Simulation summary

r2SCAN ΔSCF on r2SCAN+rVV10 geometries run on (1̄11)-oriented monoclinic ZrO₂ after surface hydroxylation (4.5 × 10¹⁴ OH/cm² in bridging sites), surface Zr atom (bonded to 6 O, and to O of the adsorbate; 1.6 Å below the adsorbate-free surface's top heavy atom) beside intact adsorbed CF3COOH, adsorbate coverage of 0.75 per nm² (remark: its lab check passed, but had no case like this; its calibration, in a metal, may not carry over; at best metastable, as a reacted form is lower; a bond of the surface opens; less sure for a transition metal in a compound) finished: Zr 3d5/2 core ionization energy (relative to the vacuum level of the surface with no adsorbate, calibrated using one experimental peak) = 186.32 eV